{"formula": "SiOCH, modeled as methylated amorphous SiO2 with 2.8 Si-CH3 and 1.4 OH per nm²", "case": "reaction O-H* + SiMe2(C2H4CF3)(NMe2) → O-SiMe2(C2H4CF3)* + HNMe2 (SiMe2(C2H4CF3)(NMe2) = (dimethylamino)dimethyl(3,3,3-trifluoropropyl)silane), cell footprint 1.45 nm²", "xc": "r²SCAN+rVV10", "remark": "one patch of a glass that a learned potential made; the slab may have a lower form", "dTS(H–N) of the bond formed in the reaction [Å]": 1.06, "dTS(Si–O) of the bond formed in the reaction [Å]": 2.43, "dTS(O–H) of the bond cleaved in the reaction [Å]": 1.60, "dTS(Si–N) of the bond cleaved in the reaction [Å]": 1.88, "lower bound on the imaginary frequency of the transition state [cm⁻¹]": 95, "ZPE correction to the transition-state energy, relative to the separated reactants [eV]": 0.11}
{"formula": "β-phase Si3N4(0001) with surface group densities of 6.0 nm⁻² (NH2) and 6.0 nm⁻² (NH)", "case": "reaction N-Hf(C5H5)(NMe2)2* + NH3 → N-Hf(C5H5)(NH2)(NMe2)* + HNMe2 (co-reactant's ligand exchange; following N-H* + HfCp(NMe2)3 → N-Hf(C5H5)(NMe2)2* + HNMe2; the grafted Hf is bonded to one NH of the surface), cell cross-section 1.50 nm² parallel to the surface", "xc": "r²SCAN+rVV10", "transition-state interatomic distance of the H–N bond made in the reaction [Å]": 1.28, "transition-state interatomic distance of the Hf–N bond made in the reaction [Å]": 2.33, "TS bond length of the N–H bond that is cleaved [Å]": 1.30, "TS bond length of the Hf–N bond that is cleaved [Å]": 2.32, "lower bound on the imaginary frequency of the transition state [cm⁻¹]": 1171}